Task: estimate the HSE06+D3 result for (NO2)8(PBrF5)(PF6)7 (space group Cm) (no spin).
Answer: computed E_gap 2.93 eV

Task: estimate the HSE06 hybrid DFT result for Ba12H5F19 (space group P-42m).
Answer: computed E_gap 4.36 eV

Q: What does G0W0 with spin-orbit coupling give for HfMg₂O₆Zr (space group R3, rhombohedral)?
A: The computed E_gap is 7.46 eV.

Task: estimate the HSE06 hybrid DFT result for K2TeO4 (space group Pbcn).
Answer: computed E_gap 4.05 eV

Task: estimate the HSE06 hybrid DFT result for LiMgO₆SbTi (space group R3, rhombohedral).
Answer: computed E_gap 4.54 eV

Q: What does r²SCAN+U give for O₅SiTi₂ (space group I4₁/amd, tetragonal)?
A: The computed E_gap is 1.35 eV.

Task: estimate the HSE06 hybrid DFT result for Cs₂MnSe₂ (space group Pccm, orthorhombic).
Answer: computed E_gap 2.18 eV

Task: estimate the r2SCAN meta-GGA result for As₂PaY (space group R3̄m, rhombohedral).
Answer: computed E_gap 0.00 eV

Q: What does r²SCAN+rVV10 give for Cs₂Se₃Ta₂Te₃ (space group C2, monoclinic)?
A: The computed E_gap is 0.00 eV.

Task: estimate the r2SCAN meta-GGA result for Zn2Ga2S5 (space group C2).
Answer: computed E_gap 2.71 eV

Task: estimate the r2SCAN meta-GGA result for K₄O₅Pt (space group C2, monoclinic).
Answer: computed E_gap 0.34 eV

Q: What does r2SCAN meta-GGA give for strontium oxide (SrO) (space group P3̄m1, trigonal)?
A: The computed E_gap is 3.71 eV.
When SrO (rock-salt, Fm-3m) is measured, the band gap is 5.9 eV.

Task: estimate the HSE06 hybrid DFT result for AlAs₇Be₈GdNa₇O₃₂ (space group C2, monoclinic).
Answer: computed E_gap 5.12 eV

Task: estimate the r²SCAN+rVV10 result for InLiSSe (space group P3̄m1, trigonal).
Answer: computed E_gap 1.33 eV

Task: estimate the HSE06 hybrid DFT result for BaHgO₂ (space group R3̄m, rhombohedral).
Answer: computed E_gap 4.03 eV

Q: What does HSE06 hybrid DFT give for LiBiO2(OH)2 (space group C2/m)?
A: The computed E_gap is 2.80 eV.